Calculations on Cuᵢ in trigonal lithium metaniobate with r²SCAN with HSE06 band edges (remark: a lower state may be missing; less sure for a partly filled d or f shell; the host's gap is unsure; the guest may have taken a host atom's site) yield an E(2+/3+) - E_VBM of 1.97 eV, an E_CBM - E(2+/3+) of 3.06 eV, an E(+/2+) - E_VBM of 2.93 eV and an E_CBM - E(+/2+) of 2.10 eV.